According to PBEsol+DMFT, Mo1 N6 Sc5 (No. 12) has a largest long-lived d-shell local moment in the paramagnetic state of 0.913 Bohr magnetons, a highest instantaneous on-site magnetic moment of the d electrons of 1.900 Bohr magnetons and a m*/m_band of 1.743.
According to PBEsol+D3, a (001)-oriented surface of H4 K2 Mg1 (No. 139) (20.1-Å-thick slab) (remark: doubtful: it includes the strain energy of another functional's geometry) has an E_surf of 0.25 J/m^2.
At the evGW0@r2SCAN level, Al2 B1 Ga1 Li4 Se8 (No. 5) shows a computed band gap of 4.24 eV.
According to mBEEF, the (100) surface of Sr2In2O5 (C2/m) (9.6 Å film) has a conduction band minimum below the vacuum level of 2.44 eV.